DFT results

rev-vdW-DF2 gives ThPoTe3 (space group P4/nmm) a volume of 33.0 Å³/atom.
DFT (r2SCAN) predicts that RhPd3Be4 (space group #229) has an electron-phonon resistivity at 300 K of 4.5 micro-ohm cm.